Computed values

Calculations on ordered MoSe$_{0.25}$Te$_{1.75}$ in Pm (ε$_{biax}$ = -1.5% in the (001) plane) with rev-vdW-DF2 yield a volume of 24 Å³ per atom.
Calculations on GeGa$_2$Te$_4$ in I-4m2 with LDA (remark: doubtful: it includes the strain energy of another functional's geometry) yield an energy of formation of -0.1 eV per atom.
Calculations on Ta$_5$Ge$_3$ in I4/mcm (ε$_{biax}$ = -1% in the (001) plane) with PET-OMAD-S (machine-learned potential) yield a volume of 16 Å³ per atom.
Calculations on GaAlPAs in Pmc2$_1$ (0.5 GPa) with HSE06@PBE yield a calculated band gap of 1.8 eV.
With PBE, we obtain for SmNiB4 in I4/mmm a volume of 10 Å³ per atom.
With PBE+D3(BJ), we obtain for WSeS in P-6m2 a volume of 19 Å³ per atom.
Calculations on GeTe in P63mc with LDA (remark: doubtful: the gap is so narrow that the bands may be crossed or inverted) yield a calculated smallest direct gap of 0.233 eV.
With PBEsol, we obtain for NbTa3 in P2/m a mean distance from the Ta site to its 8 nearest neighbours of 2.842 Å.
Calculations on ScSbSe$_2$Te in R3m (under uniaxial strain of +1.5% in the [1-100] direction) with LDA yield a volume of 26 Å³ per atom.
Calculations on Mg3PAs in Cmme (-3% biaxial strain in the (100) plane) with PBE yield a volume of 22 Å³ per atom.
Calculations on Fe$_3$Mn$_3$HfSiGe$_5$ in P2 with AM05 yield a density of states within about 0.4 eV of the Fermi level of 0.717 states/eV per atom, a spin polarisation near the Fermi level of -24.68 % and a largest spin moment on one atom of 1.740 μB.
Calculations on Ni$_3$Rb$_2$S$_4$ in Fmmm (uniaxially strained by -2.25% along [010], zero transverse strain) with PBEsol yield an energy relative to the unstrained cell of 2.983 meV/atom and a uniaxial stress, positive in tension of -1.866 GPa.